Simulation summary

indium orthoniobate (InNbO₄) [C2/m, #12] was studied in G0W0 with spin-orbit coupling, where its theoretical band gap equals 5.56 eV. Within DFT-r2SCAN, Au1 Hg1 [Pm3̄m, #221] is found to have a theoretical band gap of 0.00 eV.